The La<sub>Hf</sub> defect in monoclinic hafnium dioxide (spin magnetic moments of 1 and 0 μB in charge states 0 and -1, respectively) was studied in DD-r2SCAN, where its (0/1-) thermodynamic transition level above the valence band edge equals 1.20 eV and its (0/1-) thermodynamic transition level below the conduction band edge equals 5.38 eV.

Mo_i in amorphous Al<sub>2</sub>O<sub>3</sub> (mean over the most stable site of each cell) was studied in PBEsol on r2SCAN geometries (remark: not checked against measurements; a learned potential made the glass; this method may prefer other sites), where its (4+/3+) thermodynamic transition level above the valence band edge equals 1.17 eV, its (3+/2+) thermodynamic transition level above the valence band edge equals 2.37 eV, its (2+/1+) thermodynamic transition level above the valence band edge equals 2.77 eV and its (1+/0) thermodynamic transition level above the valence band edge equals 2.93 eV.